We ran transition-state theory on optB88-vdW//r2SCAN+rVV10 on the reaction Mo(cht)(CO)2* + H2 → Mo(cht)(CO)2(H2) (which leaves the surface) on amorphous Si3N4 (4.3 NH2/nm², 4.3 NH/nm²) after the reaction Mo(cht)(CO)3 → Mo(cht)(CO)2* + CO (at a gas pressure of 10 Pa, in a 1.16 nm² simulation cell) (remark: not checked against measurements; a lower path may exist; its edge-sharing tetrahedra may be unusually reactive; one patch of a glass that a learned potential made; the slab has a lower form) and found that its kB T² d ln k/dT for the reaction from the adsorbed state at 250 °C is 1.05 eV, its base-10 logarithm of the unimolecular rate constant from the adsorbed state in s⁻¹ at 250 °C is 1.8, its log10 kr (reverse reaction, kr in s⁻¹) at 250 °C is 9.6 and its log10 of the reaction probability at 250 °C is -11.1. We ran HSE06 ΔSCF on r2SCAN+rVV10 geometries on a C atom (in C5H7O2; bonded to O and 2 C; one of 2 alike) of reacted acetylacetone (enol) (split into C5H7O2 (on In) and H (on O)) on clean (111) facet of bixbyite-structured In2O3 (at a coverage of 0.56/nm²) (remark: not checked against measurements; other products may be lower; less sure, as electrons probably drifted into a level that the hole pulls down) and found that its shift in carbon 1s binding energy from that of carbon bonded to O and 2 C in gaseous acetylacetone at heavy-atom distances of 1.31, 1.38 and 1.49 Å is -0.53 eV. We ran transition-state theory on PBEsol with r2SCAN+rVV10's prefactor on an Au adatom on Ru(0001) (remark: the same calculation in r2SCAN+rVV10 missed its lab check on barriers; only a scale, as the barrier is under 3 kT) and found that its Γ_hop per path in the easiest direction at 250 °C is 7.9e+10 s⁻¹ and its Γ_hop per path in the easiest direction at 400 °C is 1.4e+11 s⁻¹. When the midpoint configuration between AbC AcB and AbC BaC in antiparallel-stacked bilayer PtS2 (-2% in-plane biaxial strain, sites labeled bottom to top, uppercase for anions and lowercase for cations) is calculated with HSE06-D3(BJ) on r2SCAN+rVV10 geometries (remark: not checked against measurements; sensitive to the layer spacing, which this method didn't relax), the ΔE vs. AbC AcB stacking is 33.01 meV per unit cell. When a substitutional tungsten impurity at the indium site in ordered In0.125Al0.875N (No. 8) (atomically ordered alloy) is calculated with DD-RSH-CAM (remark: spin-orbit coupling matters here, and is left out; less sure for a partly filled d or f shell), the (3+/2+) charge transition level above the VBM is 2.10 eV, the (3+/2+) charge transition level below the CBM is 3.13 eV, the (2+/+) charge transition level above the VBM is 2.68 eV, the (2+/+) charge transition level below the CBM is 2.54 eV, the (+/0) charge transition level above the VBM is 4.32 eV and the (+/0) charge transition level below the CBM is 0.91 eV. When Hf-doped InGaZnO4 (R3m, 25% of In sites substituted, 3.1×10²¹ cm⁻³) (crystal with separate Ga and Zn layers, neutral dopants in a periodic supercell, undoped r2SCAN lattice parameters, without SOC) is calculated with TASK on r2SCAN geometries (remark: not checked against measurements), the EF − EC is 1.774 eV. When the 12 O atoms (those within 4 Å of the defect) at an O vacancy (charge +2; the missing O was bonded to 2 In and 2 Zn; nearest metals In at 2.1 Å, Zn at 2.6 Å, Zn at 2.6 Å, In at 2.7 Å and Zn at 3.2 Å) in amorphous In-Zn oxide (In:Zn = 1:3) is calculated with DFT (r2SCAN) (remark: not checked against measurements; a learned potential made the glass; includes a lasting rearrangement of the glass; without the cell's charged background, about 0.2 eV higher per unit of positive charge), the average initial-state O 1s core-level binding energy shift relative to the same atoms in the defect-free structure is 0.12 eV. We ran ωB97M-V//ωB97X-D3(BJ) on the gas-phase ion-pair formation e⁻ + Si(tBu)Cl3 → Si(tBu)Cl2⁺ + Cl⁻ + e⁻ (remark: not checked against measurements) and found that its Eth (thermochemical, 0 K) is 8.20 eV. When an intermediate of the gas-phase oxidative addition Ni(CO)3 + HI → NiHI(CO)3 (singlet, with both the old and the new bonds) is calculated with ωB97X-D3(BJ), the I–H distance (bond broken in the reaction) is 1.76 Å, the Mayer bond order for the iodine–hydrogen bond that undergoes cleavage in the reaction is 0.61, the d(Ni–I) for the bond formed by the reaction is 2.65 Å, the Ni–I Mayer BO (bond made in the reaction) is 0.52, the d(Ni–H) for the bond formed by the reaction is 1.62 Å and the Ni–H Mayer BO (bond made in the reaction) is 0.34. When La/Nb co-doped tetragonal ZrO2 (P42/nmc) with 6.25% La and 6.25% Nb on the cation sites (film constrained in plane to the (001) net of the polar phase, biaxially strained by 0%, own lowest-energy orientation, alloy modeled by one Zr28La2Nb2O64 SQS) is calculated with DFT (LDA) (remark: the same calculation in r2SCAN+rVV10 missed its lab check), the mean static relative permittivity at constant strain is 48.6, the ε⊥ at constant strain (4-fold axis in-plane) is 54.8, the smallest principal component of the clamped static dielectric tensor is 22.3, the intermediate principal value of the clamped static dielectric tensor is 54.7 and the largest principal static dielectric constant at fixed strain is 68.7. We ran PBEsol + transition-state theory with r2SCAN vibrations on the Mo adatom on Al/Mo-terminated A15 Mo3Al(100) (ideal cut, lowest-energy termination) (remark: the same calculation in r2SCAN missed its lab check on pure metals' adatoms; a lower path may exist; this ideal face wouldn't be stable in equilibrium) and found that its decimal logarithm of the defect diffusivity D_def in cm²/s at 300 °C for the slower of two mutually perpendicular directions in the surface plane is -23.1, its common logarithm of the thickness–diffusivity product δD (cm³/s) for surface mass transport at 100 °C, stoichiometric crystal, slower of two perpendicular surface directions is -51.8, its common logarithm of the thickness–diffusivity product δD (cm³/s) for surface mass transport at 300 °C, stoichiometric crystal, slower of two perpendicular surface directions is -37.2 and its common logarithm of the thickness–diffusivity product δD (cm³/s) for surface mass transport at 400 °C, stoichiometric crystal, slower of two perpendicular surface directions is -33.2. We ran DFT (r2SCAN) on an O vacancy with added 2 H near the interface of monoclinic HfO2(001) on amorphous SiO2 (1.5 Å into the monoclinic HfO2 from interface 1) (remark: one site in one model; one charge is only metastable; the same calculation in HSE06 missed its lab check) and found that its trap level Et(-1/-2) above EV of monoclinic HfO2 is 4.67 eV. We ran DFT (r2SCAN) on an O atom (bonded to 1 Ga and 3 Zn; 3.16 Å from the defect) at an O vacancy holding one H (charge +1; as H on metal; the missing O was bonded to 1 Ga and 3 Zn; nearest metals Zn at 1.8 Å, Zn at 1.9 Å, Zn at 2.3 Å, Ga at 2.8 Å and Zn at 3.3 Å) in a-In–Ga–Zn–O with cation ratio In:Ga:Zn = 1:3:6 (remark: not checked against measurements; a learned potential made the glass; without the cell's charged background, about 0.2 eV higher per unit of positive charge; with the core hole its sign may differ) and found that its initial-state chemical shift of the O 1s binding energy from its mean in the defect-free film is 0.47 eV and its ΔEB(O 1s, initial state) with respect to the same site in the defect-free cell is -0.08 eV. When the bcc Mo Σ5 (210)[001] symmetrical tilt grain boundary containing Al (on Mo sites, solute coverage 1.13 atoms/nm²) is calculated with PBEsol + Landauer transport (remark: the same calculation in r2SCAN missed its lab check on pure metals' clean boundaries; may not be converged), the increase in resistance-area product over the clean boundary is 0.007 fΩ m², the RA is 0.914 fΩ m², the electron reflection coefficient R (mean) is 53.4 % and the Landauer G/A is 0.5838 ×10¹⁵ S/m². When one Fe atom on free-standing graphene with a six-atom hole (one ring) whose 6 rim atoms are replaced by N is calculated with r2SCAN+rVV10 (remark: this method missed its lab check), the maximum binding energy over all sites, relative to the free atom (positive = bound) is 4.46 eV, the most favorable site energy measured from bulk iron is 0.43 eV and the lowest-energy-site energy with respect to an adatom on the pristine monolayer is -3.79 eV. We ran HSE06-D3(BJ)//r2SCAN+rVV10 on the reaction [C2H2O2]H* + RuO4 → [C2H2O2]ORuO2(OH)* at a full inhibitor layer of acetic acid (bound by AcOH + OH* → C2H3O2* + H2O; 0.7 per nm²) on methylated amorphous SiO2 (a model of SiOCH), with 2.8 Si-CH3 and 1.4 OH per nm² (1.45 nm² cell) (remark: not checked against measurements; one patch of a glass that a learned potential made; the slab may have a lower form) and found that its reaction energy from the separated reactants to the adsorbed products is -1.65 eV. We ran RPBE on rescaled r2SCAN geometries on a free-standing 0.5 nm thick (100) film of TaP (I41md) (3 atomic layers, 300 K, current along [010]) (remark: not checked against measurements) and found that its width-normalized ballistic conductance is 2.95 G₀/nm, its ballistic Landauer conductance per cross-sectional area G/A is 0.455 ×10¹⁵ S/m², its ballistic G/A as a fraction of the bulk value is 9.02, its conductivity relative to bulk at the same constant relaxation time is 4.18 and its relative contribution of the majority spin channel to the total ballistic conductance is 63 %. We ran PBE0-D3(BJ)//ωB97X-D3(BJ) on the gas-phase ion-pair formation e⁻ + Ti(NMe2) → Ti⁺ + NMe2⁻ + e⁻ (remark: not checked against measurements; a ground state's spin is unsure) and found that its Eth (thermochemical, 0 K) is 9.12 eV. We ran ωB97M-V/SMD//B3LYP-D4 on Si–Ge bond breaking mediated by two HF in the SiGe model compound SiH2(GeH3)-GeH3 in water (extra explicit H2O: 3, etchant: 1 mol/L, preassociated, pathway: direct, no adduct) (remark: this method missed its lab check) and found that its ΔG of the reactant complex vs. separated reactants (25 °C) is 29.1 kJ mol⁻¹, its relative Gibbs energy of the TS at 25 °C (Si-F formation, Si-Ge cleavage and 5 H transfers, separated reactants = 0) is 106.5 kJ mol⁻¹ and its free energy of the product complex with respect to the isolated reactants at 25 °C is -35.5 kJ mol⁻¹. When a defect pair of a hydrogen interstitial and a hydrogen interstitial in ferroelectric orthorhombic hafnium oxide (charge 0, C1 symmetry, local vibrational mode: the 2nd highest of 4, a rattling of H2 mixed with its rotation, which is far from harmonic) is calculated with RPBE at r2SCAN's lattice, the ν_harm is 1211 cm-1. We ran RPBE//r2SCAN+rVV10 on the reaction H* + H* → H2(g) (recombinative desorption) with one atom from each of two neighbouring top atoms that aren't dimerised (SiH-H and SiH-H) on H-covered Ge(001)-2×1, with its top layer of Si (2.56 nm² cell) (remark: r2SCAN+rVV10 missed its lab check on barriers; a lower path may exist) and found that its activation energy is 2.55 eV and its reverse reaction barrier relative to the adsorbed product state is 2.59 eV. When the gas-phase dissociative ionization e⁻ + SrCp2 → SrCp⁺ + Cp + 2 e⁻ is calculated with r2SCAN-D4//ωB97X-D3(BJ) (remark: not checked against measurements), the Eth (thermochemical, 0 K) is 8.51 eV. We ran ωB97M-V//ωB97X-D3(BJ) on the process CFBr2I(g) + e⁻ → CFBrI(g) + Br⁺(g) + 2e⁻ and found that its Eth (thermochemical, 0 K) is 14.16 eV. We ran r2SCAN+rVV10 on (Zn, W)-codoped w-AlN with Zn on 25% and W on 8.33% of cation sites (fully relaxed, single Al32Zn12W4N48 SQS, single domain) (remark: not checked against measurements; the gap is narrow, which makes responses unsure) and found that its e33 is 1.34 C/m², its e31 is -0.40 C/m², its e15 is -0.26 C/m² and its piezoelectric stress constant e31,f of a clamped thin film is -0.85 C/m². When dicarbonyl(methylcyclopentadienyl)(nitrosyl)molybdenum adsorbed on a full inhibitor layer of butanethiol (bound by BuSH → C4H9* + S* + ½ H2; 2.7 per nm²), less one molecule per cell, on bare W(110) (1.48 nm² cell) is calculated with transition-state theory on optB88-vdW//r2SCAN+rVV10 (remark: not checked against measurements; with estimated vibrations), the kB T² d ln k_des/dT for molecular desorption at 250 °C is 1.02 eV, the log10 of the molecular desorption rate constant in s⁻¹ at 150 °C is 5.7, the log10 of the molecular desorption rate constant in s⁻¹ at 250 °C is 8.0 and the log10 of the molecular desorption rate constant in s⁻¹ at 350 °C is 9.6. We ran r2SCAN+rVV10 with PBEsol's Born charges and ε∞ on a rutile TiO2/ZrO2 (001) superlattice (7 and 1 cation planes in turn, stress-free, space group Pmna, the ideal rutile cell's axes a ≤ b, single domain at 0 K and fixed strain) (remark: this method missed its lab check; undoped rutile TiO2 comes out much too soft) and found that its avg. static dielectric constant κ is 191, its out-of-plane εs is 269, its static dielectric constant ε0 in the a direction is 152, its static εr along b is 152 and its static relative permittivity along the c axis is 269. When the aqueous cleavage of the Al-N bond of [Al(OH)3-NH2]⁻ (a cluster model of AlN in an alkali) by water (3 further explicit waters, in pure water, hydrolysis) is calculated with ωB97M-V/SMD//B3LYP-D4 (remark: this method missed its lab check; the metal has fewer neighbors than in many solids, so may react far more easily than its film; the metal may hold too few waters; ωB97M-V's barriers on metals are below measured ones), the gas-phase ΔEel part of the activation Gibbs energy at 25 °C is 43.0 kJ mol⁻¹, the contribution of implicit solvation to the free energy of activation at 25 °C is -26.2 kJ mol⁻¹, the ΔZPE term of the free-energy barrier ΔG‡ at 25 °C is -7.4 kJ mol⁻¹, the thermal enthalpy contribution to ΔG‡ at 25 °C is 2.0 kJ mol⁻¹ and the contribution of the entropy of activation to ΔG‡ at 25 °C (−TΔS‡) is -5.5 kJ mol⁻¹. When a Zn atom (bonded to 4 O at 1.90 to 2.09 Å) in a-In–Ga–Zn–O with cation ratio In:Ga:Zn = 5:1:3 (defect-free, melt-quenched sample 1) is calculated with LAK on r2SCAN geometries (remark: such values missed their lab check; a learned potential made the glass), the electric quadrupole interaction constant C_Q(⁶⁷Zn) is -28.8 MHz. When a Cl atom (in Cl2MoO; bonded to Mo; Cl-Mo 2.23 Å) of reacted MoOCl4 (split into Cl2MoO (on Si) and 2 × Cl (on Si)) on bare Si(100), with buckled dimers (p(2×2)) (coverage 0.85 per nm²) is calculated with r2SCAN on r2SCAN+rVV10 geometries (remark: other products may be lower), the ground-state q_Bader(Cl) is -0.48 e. We ran ωB97X-D3(BJ) on gaseous HOCO⁺ (singlet, cation of: hydroxyformyl radical) and found that its distance between bonded oxygen and hydrogen atoms is 0.987 Å, its shortest C–O bond length is 1.121 Å and its maximum C–O bond length is 1.222 Å. We ran hybrid DFT (HSE06) on a substitutional ruthenium impurity at the niobium site in B-niobium pentoxide and found that its ZPL for capture of a valence-band hole (initial charge state -1) is 2.33 eV, its relaxation energy for hole capture in charge state -1 is 0.73 eV, its mean phonon energy Eph for capture of a hole by the -1 charge state is 88 meV, its Huang–Rhys factor S (lower bound, hole capture, q = -1) is 8.3, its classical energy barrier for hole capture by multiphonon emission at charge -1 is 0.88 eV and its Eem (radiative h⁺ capture, initial charge -1) is 1.60 eV. We ran ωB97X-D3(BJ) on the gas-phase proton-transfer reaction MoO2Cl2 + N2H4 → MoO2(NH2NH)Cl + HCl and found that its ΔS‡ (298 K, 1 bar, singlet path, vs. separated reactants) is -176.2 J/(mol K) and its zero-point energy of the singlet transition state relative to the separated reactants is 0.7 kJ mol⁻¹.